First-principles data

According to PBEsol, Cs₂SiS₃ in C2/m has a ΔH_f of -1.20 eV/atom. At the SevenNet-l3i5 (machine-learned potential) level, V₃GaO₈ in Cm (-2.4% strain applied along the [010] axis) shows a strain energy per atom of 3.506 meV/atom and a longitudinal stress in uniaxial tension (+) or compression (−) of -3.733 GPa.